Simulation summary

| Compound | Space group | Case | Method | Remark | Result |
|---|---|---|---|---|---|
| monoclinic TaW2MoSe8 | Cm, monoclinic | substitutional Te on the Se site (site 8 of 8), doped with 6.25% tellurium | HSE06+D3(BJ) | doubtful: the cells may differ in a second way, such as a distortion that only some of them made, so their differences needn't come from the stated change | density of states within about 0.4 eV of the Fermi level 0.124 states/eV per atom |
| Pd2Si | P31m | Au substituting for Pd (4-fold site), 1 in 18 | GGA-PBEsol | - | density of states within about 0.4 eV of the Fermi level 0.179 states/eV per atom |
| SrRh4Si3 | P4/mmm | neutral Sr vacancy, 32-atom cell | r2SCAN+rVV10+SOC | - | density of states within about 0.4 eV of the Fermi level 0.350 states/eV per atom |
| Ag3CuIn3 | P63/mmc | - | rev-vdW-DF2 | doubtful | density of states within about 0.4 eV of the Fermi level 0.327 states/eV per atom |
| monoclinic Co3RuNi4Si4 | Pm, monoclinic | - | GGA-PBEsol | - | density of states within about 0.4 eV of the Fermi level 0.769 states/eV per atom; spin polarisation near the Fermi level -11.77 %; shear modulus (Hill average) 86.54 GPa; Young's modulus (Hill average) 230.4 GPa; highest zone-centre vibration of the computed cell 426.4 cm⁻¹; largest spin moment on one atom 0.428 μB |
| trigonal Li2WF6 | P-31m, trigonal | neutral F vacancy defect, 27 atoms per supercell | SCAN+rVV10 | - | density of states within about 0.4 eV of the Fermi level 0.805 states/eV per atom |
| monoclinic Hf2TiN2 | C2/m, monoclinic | - | r²SCAN | - | density of states within about 0.4 eV of the Fermi level 0.405 states/eV per atom |
| cubic Pt7Cu | Fm-3m, cubic | substitutional Sb on the Cu site, sublattice concentration 1/4 | GGA-PBEsol | doubtful | density of states within about 0.4 eV of the Fermi level 1.092 states/eV per atom |
| tetragonal MnFeNi6 | P4/mmm, tetragonal | substitutional Co on the Ni site (site 5 of 5), doped with 8.33% cobalt | WC | - | density of states within about 0.4 eV of the Fermi level 0.921 states/eV per atom; spin polarisation near the Fermi level -13.71 %; net spin moment of the cell 19.88 μB; largest spin moment on one atom 3.047 μB |
| orthorhombic AuAg5In2 | Pbam, orthorhombic | neutral Au vacancy defect, 32 atoms per supercell | HISS | - | density of states within about 0.4 eV of the Fermi level 0.246 states/eV per atom |
| Co8AlB3 | P422 | - | GGA-PBEsol | - | density of states within about 0.4 eV of the Fermi level 1.107 states/eV per atom; spin polarisation near the Fermi level -49.15 %; largest spin moment on one atom 0.961 μB; energy of mixing from Co2B and Co2Al in the I4/mcm structure 48.87 meV/atom |
| tetragonal Cs4PtO4 | I4/m, tetragonal | substitutional N on the O site, sublattice concentration 1/16 | HSE12 | - | density of states within about 0.4 eV of the Fermi level 0.235 states/eV per atom |
| Pd3In | Pmmn | Hg substituting for In, 1 in 8 | WC | - | density of states within about 0.4 eV of the Fermi level 0.561 states/eV per atom |
| Ca2RhIn3 | R-3m | - | r2SCAN+D3(BJ) | - | density of states within about 0.4 eV of the Fermi level 0.477 states/eV per atom |
| trigonal PtCoGe | P3m1, trigonal | neutral Ge on the Pt site (14-fold site), 36 atoms per supercell | r²SCAN | doubtful: it relaxed to a cell whose proportions differ from the given one's by over 8% | density of states within about 0.4 eV of the Fermi level 0.512 states/eV per atom; spin polarisation near the Fermi level -26.84 %; net spin moment of the cell 12.1 μB; largest spin moment on one atom 1.819 μB |
| tetragonal In8P3Sb5 | P4mm, tetragonal | - | r2SCAN+SOC | - | density of states within about 0.4 eV of the Fermi level 0.372 states/eV per atom |
| VWRh6 | P-6m2 | Ti substituting for V, 1 in 6 | HSE | - | density of states within about 0.4 eV of the Fermi level 0.509 states/eV per atom |
| tetragonal Ti2Rh | I4/mmm, tetragonal | - | OFR2 | - | density of states within about 0.4 eV of the Fermi level 0.616 states/eV per atom |
| tetragonal MnFe5Ni6 | P4/mmm, tetragonal | substitutional Co on the Ni site (site 1 of 3), doped with 8.33% cobalt | GGA-PBEsol | - | density of states within about 0.4 eV of the Fermi level 1.033 states/eV per atom; spin polarisation near the Fermi level -2.21 %; net spin moment of the cell 34.71 μB; largest spin moment on one atom 2.564 μB |
| tetragonal Nb8Ni3Pt | I4mm, tetragonal | - | GGA-PBEsol | - | density of states within about 0.4 eV of the Fermi level 0.875 states/eV per atom; highest zone-centre vibration of the computed cell 243.6 cm⁻¹; energy of mixing from Nb2Pt and Nb2Ni in the P4/nmm structure -2.840 meV/atom |
| A15 Ta3Sn | - | substitutional Co on the Sn site, doped with 25% cobalt | HSE | - | density of states within about 0.4 eV of the Fermi level 0.910 states/eV per atom |
| monoclinic Ga6Se3S2 | C2/m, monoclinic | - | r²SCAN | - | density of states within about 0.4 eV of the Fermi level 0.309 states/eV per atom |
| orthorhombic Hf2TaNbGe2 | Immm, orthorhombic | substitutional Ti on the Hf site, sublattice concentration 1/10 | HSE03 | - | density of states within about 0.4 eV of the Fermi level 0.393 states/eV per atom |
| tetragonal Rh3Ni2 | I4/mmm, tetragonal | neutral Rh vacancy defect (next to 4 Ni and 8 Rh), 25 atoms per supercell | r²SCAN | doubtful: the cells may be in different spin or electronic states, so their differences needn't come from the stated change | density of states within about 0.4 eV of the Fermi level 1.620 states/eV per atom |